{"compound": "Zr3Pd2Pt2As4", "space_group": "Fmm2, #42", "method": "AM05", "remark": "doubtful: it includes the strain energy of another functional's geometry", "mixing enthalpy with respect to I-42m Zr3Pt4As4 and I-42m Zr3Pd4As4 [meV/atom]": -1.225}
{"compound": "Zr3PdPt3As4", "space_group": "Cm, #8", "method": "hybrid DFT (HSE06)", "mixing enthalpy with respect to I-42m Zr3Pt4As4 and I-42m Zr3Pd4As4 [meV/atom]": -0.841}